crystal; symmetry; theory; permittivity at 633 nm (ε1); permittivity at 633 nm (ε2)
CaPdAu4; F-43m, #216; r2SCAN; -10; 14
VNi4Pt3; I4/mmm, #139; r2SCAN; -16; 31
C15b AuBe5; -; r2SCAN; 9.0; 8.3
Sc5AgGa2; I4/mcm, #140; r2SCAN; -5.6; 10
Sc2HfTiP4; P2/m, #10; r2SCAN; 4.8; 11
Ca2Pd3Zn; R-3m, #166; r2SCAN; -8.0; 14
LiZrPd; P4/nmm; r2SCAN; 1.1; 20
La4Al13; C2/m, #12; r2SCAN; -7.0; 29
Sc2RuZn4; P4/nmm, #129; r2SCAN; 2.4; 24
InSn2Te3; Immm, #71; r²SCAN+rVV10; -4.0; 44
Sr2Pd6CuGe; C2/m, #12; r2SCAN; -0.61; 21
Hf2MoRu5B2; P4/mbm, #127; r2SCAN; 16; 36